When cubic SnNF in F-43m, No. 216 is calculated with DFT-LDA, the theoretical VBM–CBM gap is 0.3 eV. We ran DFT (PBEsol) on wurtzite AlSb (+1.5% biaxial strain in the (0001) plane) and found that its theoretical VBM–CBM gap is 0.7 eV. In the lab, unstrained AlSb (phase not stated) shows a band gap of 1.6 eV (indirect, approximate absorption edge, optical absorption).